First-principles data

Calculations on a Zn atom (with a share of the trapped electrons; neighbours O at 2.03, 2.16 and 2.42 Å; nearest metal Zn at 2.44 Å; 2.08 Å from the defect) at an O vacancy holding one H (charge -1; as H on metal; the missing O was bonded to 1 Ga and 3 Zn; nearest metals Ga at 1.8 Å, Zn at 2.1 Å, Zn at 2.2 Å, Zn at 2.8 Å and Zn at 3.2 Å) in a-GaZnO (Ga:Zn = 1:2) with r2SCAN ΔSCF (remark: not checked against measurements; a learned potential made the glass; metals trap two of the electrons, and in HSE06 such forms are almost never as stable as charge +1; without the cell's charged background, about 0.2 eV higher per unit of positive charge) yield a core-level Zn 2p binding-energy shift (relative to its element's mean in the defect-free film) of 0.50 eV.
With HSE06 ΔSCF on r2SCAN geometries, we obtain for a Zn atom (neighbours O at 1.90 and 1.96 Å; H at 1.55 Å; nearest metal Zn at 2.98 Å; 1.55 Å from the defect) at an O vacancy holding two H (charge 0; as two H on metals; the missing O was bonded to 3 In and 1 Ga; nearest metals Ga at 1.9 Å, In at 2.3 Å, In at 2.4 Å, In at 2.8 Å and Zn at 3.3 Å) in low-density amorphous structure of InGaZnO$_4$ at 5.53 grams per cubic centimetre (remark: not checked against measurements; a learned potential made the glass; includes a lasting rearrangement of the glass) a core-level Zn 2p binding-energy shift (relative to its element's mean in the defect-free film) of 0.46 eV.